BaCaFe2O5 (P4/mmm), (101) surface; r2SCAN+U; ionisation energy 3.80 eV
Ti₂ZrScN₄ (R-3m); r2SCAN; density 5.67 g/cc; decomposition energy (negative if stable) 49 meV atom⁻¹; E_coh per atom 6.76 eV atom⁻¹; density of states at the Fermi level 0.35 per eV per atom
Pb2InTe2I (Cmcm); r2SCAN; computed smallest valence-to-conduction band separation at the same k-point 0.56 eV
Nb₈Na₇O₂₄ (R3); r2SCAN; density 4.46 g/cc; decomposition energy (negative if stable) 40 meV atom⁻¹; E_coh per atom 5.94 eV atom⁻¹; density of states at the Fermi level 0.32 per eV per atom